Calculated properties

At the r2SCAN+rVV10 level, a Br_S center (site 8 of 10) in ordered Hf0.4Zr0.2Ti0.4S2 (P3m1) (1/30 substitution) shows a substitution energy E_sub of 0.35 eV.
According to SevenNet-0 (machine-learned potential), a Zn_In center (site 2 of 5) in Al2In5P7 (P1) (1/10 substitution) has a substitution energy E_sub of 0.02 eV.
According to GGA-PBEsol, an Al_Zn center (next to 9 Ni and 3 Zn) in Ni3Zn4 (P6_3/m) (1/16 substitution) has a substitution energy E_sub of -0.91 eV.
At the GGA-PBEsol level, a Pb_Ga center in ordered In0.2Ga0.8Sb (I-4) (1/12 substitution) shows a substitution energy E_sub of 1.14 eV.
According to r²SCAN, Mo substituting for Sc in NiAs-type ScTe (P63/mmc) (1 in 24) has a substitution energy E_sub of 3.71 eV.
According to HSE, a Ti_Sc center (site 3 of 3) in ordered Sc0.5In0.5N (P1) (1/6 substitution) (remark: doubtful: it includes the strain energy of another functional's geometry) has a substitution energy E_sub of 1.18 eV.
At the r2SCAN+D3(BJ) level, a Pt_Ir center in IrNbTa2 (P4_2/mmc) (1/8 substitution) shows a substitution energy E_sub of 0.17 eV.
According to PBEsol+D3(BJ), a Cd_Al center in Ag2Al2Zn3 (C2/m) (1/8 substitution) (remark: doubtful: it includes the strain energy of another functional's geometry) has a substitution energy E_sub of 0.13 eV.
At the TM level, a Co_Si center in orthorhombic BeN2Si (1/8 substitution) (remark: doubtful: it includes the strain energy of another functional's geometry) shows a substitution energy E_sub of 6.47 eV.
According to DFT-LDA, a Se_P center in PPb3Zr5 (P6_3/mcm) (1/4 substitution) (remark: doubtful: it includes the strain energy of another functional's geometry) has a substitution energy E_sub of 0.46 eV.
At the GAM level, a Re_Mn center in Au2MgMn (P4/mmm) (1/8 substitution) (remark: doubtful: it includes the strain energy of another functional's geometry) shows a substitution energy E_sub of 3.52 eV.
At the DFT-LDA level, a Se_I center (next to 1 Li and 2 Sc) in I4LiSc (C2/m) (1/24 substitution) (remark: doubtful: it includes the strain energy of another functional's geometry) shows a substitution energy E_sub of 1.76 eV.